First-principles data

ZrCl in R-3m, sheet, 2 layers; PBE+D3(BJ); work function Φ 3.83 eV